DFT results

r2SCAN predicts that CaTl3(311) (Pm-3m, No. 221) (t_film = 5.7 Å) (remark: doubtful) has a density of states N(E) averaged over approximately E_F ± 0.2 eV of 0.454 states/eV per atom.

PBEsol predicts that RhCu2In(100) (I-4m2, No. 119) (t_film = 7.8 Å) (remark: doubtful) has a density of states N(E) averaged over approximately E_F ± 0.2 eV of 0.523 states/eV per atom.

PBEsol gives SnGe8C(11-20) (R3m, No. 160) (t_film = 7.9 Å) a density of states N(E) averaged over approximately E_F ± 0.2 eV of 0.282 states/eV per atom.

r2SCAN predicts that the (111) surface of PtCu3 (Pm-3m) (10.6 Å film) has a density of states N(E) averaged over approximately E_F ± 0.2 eV of 0.353 states/eV per atom.

PBEsol+SOC predicts that SmRh (Pm-3m) has a density of states N(E) averaged over approximately E_F ± 0.2 eV of 4.684 states/eV per atom, a highest spin moment of any atom of 5.273 μ_B and a maximum absolute site-resolved orbital moment m_orb of 2.067 μ_B.

LDA gives α-FeSi2(110) (t_film = 5.7 Å) a density of states N(E) averaged over approximately E_F ± 0.2 eV of 0.833 states/eV per atom.

SG4 gives a two-dimensional crystal of Ta2Mo3S5Se5 (Cm, No. 8) (2 monolayers) a density of states N(E) averaged over approximately E_F ± 0.2 eV of 0.433 states/eV per atom.

r2SCAN+D4 predicts that RbCuFCl2(100) (I4/mcm, No. 140) (t_film = 14.6 Å) (remark: doubtful: the k-mesh, or the interpolation on it, may be too coarse) has a density of states N(E) averaged over approximately E_F ± 0.2 eV of 0.223 states/eV per atom.

HSE06 gives Co3Zn2Ge2(0001) (R-3m, No. 166) (t_film = 12.9 Å) a density of states N(E) averaged over approximately E_F ± 0.2 eV of 0.341 states/eV per atom.

HSE06 predicts that Sc6Zr2O(100) (C2/m, No. 12) (t_film = 17.4 Å) has a density of states N(E) averaged over approximately E_F ± 0.2 eV of 0.727 states/eV per atom.

PBEsol gives YPd2Sb (P63/mmc) a density of states N(E) averaged over approximately E_F ± 0.2 eV of 0.630 states/eV per atom, a G_Hill of 41.35 GPa, a Young's modulus (Voigt–Reuss–Hill average) of 111.4 GPa, an elastic stiffness constant C11 of 194.1 GPa, an elastic stiffness constant C12 of 112.1 GPa and an elastic stiffness constant C13 of 84.14 GPa.

r2SCAN predicts that a (11-20)-oriented slab of Ba3Au (~14 Å thick, outermost Au replaced by Cu) has a density of states N(E) averaged over approximately E_F ± 0.2 eV of 1.327 states/eV per atom.

PBEsol predicts that SrAgGe3 (I4mm, No. 107) has a density of states N(E) averaged over approximately E_F ± 0.2 eV of 0.260 states/eV per atom.

HISS gives Au5Cu(110) (P4/mmm, No. 123) (t_film = 6.1 Å) (remark: doubtful) a density of states N(E) averaged over approximately E_F ± 0.2 eV of 0.264 states/eV per atom.

HSE06 predicts that Zr3B4(100) (Immm, No. 71) (t_film = 8.0 Å) has a density of states N(E) averaged over approximately E_F ± 0.2 eV of 0.324 states/eV per atom.

HISS gives Co2Pt2Cu(010) (Imm2, No. 44) (t_film = 5.4 Å) a density of states N(E) averaged over approximately E_F ± 0.2 eV of 0.288 states/eV per atom, a spin polarization near E_F of -3.52 % and a highest spin moment of any atom of 2.396 μ_B.

r2SCAN+SOC gives the (001) surface of MgLa2 (Cmcm) (14.3 Å film) (remark: doubtful: the cells may differ in a second way, such as a distortion that only some of them made, so their differences needn't come from the stated change) a density of states N(E) averaged over approximately E_F ± 0.2 eV of 1.142 states/eV per atom.

HSE06 gives Sn4SbP2(10-11) (R-3m, No. 166) (t_film = 7.0 Å) a density of states N(E) averaged over approximately E_F ± 0.2 eV of 0.245 states/eV per atom.

r2SCAN+rVV10 predicts that Mg3Pd4Al2(11-20) (P-3m1, No. 164) (t_film = 8.7 Å) (remark: doubtful) has a density of states N(E) averaged over approximately E_F ± 0.2 eV of 0.441 states/eV per atom.

LDA predicts that the (100) surface of Sc2AgGa2 (P4/mbm) (6.7 Å film) has a density of states N(E) averaged over approximately E_F ± 0.2 eV of 1.159 states/eV per atom.

r2SCAN gives LaFeSi2(100) (Cmcm, No. 63) (t_film = 8.2 Å) a density of states N(E) averaged over approximately E_F ± 0.2 eV of 0.521 states/eV per atom, a spin polarization near E_F of -6.39 % and a highest spin moment of any atom of 2.603 μ_B.

PBEsol gives the (10-10) surface of BaPdAg2 (R-3m) (8.0 Å film) a density of states N(E) averaged over approximately E_F ± 0.2 eV of 0.356 states/eV per atom.

PBEsol predicts that a (10-10)-oriented slab of RuB (≈12-Å-thick layer) has a density of states N(E) averaged over approximately E_F ± 0.2 eV of 0.411 states/eV per atom.

PBEsol predicts that FeCr2Se4(010) (C2/m, No. 12) (t_film = 3.6 Å) has a density of states N(E) averaged over approximately E_F ± 0.2 eV of 0.871 states/eV per atom, a spin polarization near E_F of -12.83 % and a highest spin moment of any atom of 1.936 μ_B.